Simulation summary

## Cd3Hg2S5 (Imm2), +1.5% biaxial strain in the (001) plane
Stillinger-Weber (force field) results
elastic strain energy: 3.667 meV/atom
average in-plane stress (σxx + σyy)/2 (tensile > 0): 1.534 GPa

## TiAu4 (I4/m), +2% biaxial strain in the (001) plane, other dimensions held
PBEsol results
elastic strain energy: 14.06 meV/atom
average in-plane stress (σxx + σyy)/2 (tensile > 0): 6.483 GPa

## BaNb2O6 (Pmma), +0.8% biaxial strain in the (010) plane
r2SCAN results
elastic strain energy: 1.479 meV/atom
average in-plane stress (σxx + σyy)/2 (tensile > 0): 2.495 GPa

## Ni7PtSn8 (P-3m1), -2.25% uniaxial strain along [1-100], other dimensions held
CHGNet 0.3.0 (machine-learned potential) results
elastic strain energy: 3.051 meV/atom
applied uniaxial stress (σ > 0 for tension): -2.464 GPa

## NaYCo4O8 (F-43m), -2% biaxial strain in the (001) plane
PET-OMat-S (machine-learned potential) results
elastic strain energy: 2.727 meV/atom
average in-plane stress (σxx + σyy)/2 (tensile > 0): -2.413 GPa

## Hf3Zr3PdSb2 (P-62m), +1.5% biaxial strain in the (0001) plane
PBEsol results
remark: doubtful
elastic strain energy: 6.732 meV/atom

## Fe2PdPtTe8 (C2/m), +1% biaxial strain in the (001) plane
PET-OMat-S (machine-learned potential) results
elastic strain energy: 0.904 meV/atom
average in-plane stress (σxx + σyy)/2 (tensile > 0): 0.570 GPa

## In2Ga4Te3S3 (Cm), +6.75% shear strain between [010] and [001]
rev-vdW-DF2 results
elastic strain energy: 3.683 meV/atom
shear stress component: 0.639 GPa

## Nb2MoRu4Ag (P4/mmm), -3% biaxial strain in the (001) plane, other dimensions held
MACE-MPA-0 (machine-learned potential) results
remark: doubtful: it relaxed to a cell whose proportions differ from the given one's by over 8%
elastic strain energy: 48.64 meV/atom
average in-plane stress (σxx + σyy)/2 (tensile > 0): -17.95 GPa

## Hg3Zn2S5 (R3m), -1% biaxial strain in the (11-20) plane
PBEsol results
elastic strain energy: 1.564 meV/atom
average in-plane stress (σxx + σyy)/2 (tensile > 0): -1.029 GPa

## Al2GaP2As (I4mm), +0.5% biaxial strain in the (110) plane
GFN1-xTB (tight binding) results
elastic strain energy: 0.552 meV/atom
average in-plane stress (σxx + σyy)/2 (tensile > 0): 0.920 GPa

## Ti8C2N3 (C2/m), +1.5% biaxial strain in the (001) plane, other dimensions held
GFN1-xTB (tight binding) results
elastic strain energy: 8.251 meV/atom
average in-plane stress (σxx + σyy)/2 (tensile > 0): 6.649 GPa

## delafossite CuAlO2 (R-3m), +2% uniaxial strain along [1-100]
r2SCAN results
elastic strain energy: 3.314 meV/atom
applied uniaxial stress (σ > 0 for tension): 5.578 GPa

## hexagonal chromium heminitride, -2.4% uniaxial strain along [0001], other dimensions held
CHGNet 0.3.0 (machine-learned potential) results
elastic strain energy: 5.981 meV/atom
applied uniaxial stress (σ > 0 for tension): -7.960 GPa

## Ni2AgCu5 (Pmm2), -2% uniaxial strain along [100]
EAM (force field) results
elastic strain energy: 1.640 meV/atom
applied uniaxial stress (σ > 0 for tension): -2.279 GPa

## Hf3Rh2PdAl3 (P-62m), -3% biaxial strain in the (0001) plane
PBEsol results
remark: doubtful
elastic strain energy: 14.53 meV/atom

## LiSmPd2P2 (P-3m1), -1.2% uniaxial strain along [1-100]
CHGNet 0.3.0 (machine-learned potential) results
elastic strain energy: 0.409 meV/atom
applied uniaxial stress (σ > 0 for tension): -0.690 GPa

## BaCaCdSb2 (Cmc2_1), +3% uniaxial strain along [100], other dimensions held
r2SCAN results
elastic strain energy: 7.328 meV/atom
applied uniaxial stress (σ > 0 for tension): 2.330 GPa

## Sr6Ca6SnSi5 (P-6), +1.5% biaxial strain in the (0001) plane, other dimensions held
r2SCAN results
elastic strain energy: 3.607 meV/atom
average in-plane stress (σxx + σyy)/2 (tensile > 0): 1.285 GPa

## ScCoTiSi2 (C2/m), +1% biaxial strain in the (100) plane
PET-OMat-S (machine-learned potential) results
elastic strain energy: 2.332 meV/atom
average in-plane stress (σxx + σyy)/2 (tensile > 0): 2.479 GPa

## Zn2V3MnO8 (R-3m), +1.5% biaxial strain in the (0001) plane
MACE-MPA-0 (machine-learned potential) results
elastic strain energy: 4.053 meV/atom
average in-plane stress (σxx + σyy)/2 (tensile > 0): 3.803 GPa

## SrAu2GeO4 (I222), -1% uniaxial strain along [010]
PET-MAD-S 1.6 (machine-learned potential) results
elastic strain energy: 0.611 meV/atom
applied uniaxial stress (σ > 0 for tension): -1.163 GPa

## In4AlP4Sb (Imm2), -3% biaxial strain in the (001) plane
LAK results
elastic strain energy: 15.90 meV/atom
average in-plane stress (σxx + σyy)/2 (tensile > 0): -3.178 GPa

## BaNiO2 (Cmcm), +0.8% biaxial strain in the (100) plane
rigid-ion Morse (force field) results
remark: doubtful: it relaxed to a cell whose proportions differ from the given one's by over 8%
elastic strain energy: 0.854 meV/atom
average in-plane stress (σxx + σyy)/2 (tensile > 0): 0.974 GPa

## Cd4ZnS5 (I-4m2), -2.4% biaxial strain in the (001) plane, other dimensions held
LDA results
elastic strain energy: 13.45 meV/atom
average in-plane stress (σxx + σyy)/2 (tensile > 0): -3.962 GPa

## CZGeS (Ama2), +0.75% biaxial strain in the (100) plane
PET-OMat-S (machine-learned potential) results
elastic strain energy: 0.490 meV/atom
average in-plane stress (σxx + σyy)/2 (tensile > 0): 0.547 GPa

## Ca3GeO (Imma), +1% uniaxial strain along [100]
r2SCAN+D3(BJ)-ATM results
elastic strain energy: 0.822 meV/atom
applied uniaxial stress (σ > 0 for tension): 1.274 GPa

## Ba2CuInO3S (P4/nmm), +1.5% shear strain between [110] and [001]
PET-OMAD-S (machine-learned potential) results
remark: doubtful: the cells may differ in a second way, such as a distortion that only some of them made, so their differences needn't come from the stated change
elastic strain energy: 0.525 meV/atom

## FeNi9Zn2 (P4/mmm), -3% biaxial strain in the (001) plane
PET-OMat-S (machine-learned potential) results
elastic strain energy: 14.55 meV/atom
average in-plane stress (σxx + σyy)/2 (tensile > 0): -7.428 GPa

## CsRbV2N4 (F-43m), -3.6% biaxial strain in the (001) plane, other dimensions held
r2SCAN results
elastic strain energy: 39.90 meV/atom
average in-plane stress (σxx + σyy)/2 (tensile > 0): -10.50 GPa

## K2PbCd2Te4 (C2/m), -2% uniaxial strain along [100]
SevenNet-l3i5 (machine-learned potential) results
elastic strain energy: 1.248 meV/atom
applied uniaxial stress (σ > 0 for tension): -0.552 GPa

## Fe3CoMn2 (C2/m), +1.6% biaxial strain in the (001) plane
CHGNet 0.3.0 (machine-learned potential) results
elastic strain energy: 2.648 meV/atom
average in-plane stress (σxx + σyy)/2 (tensile > 0): 2.316 GPa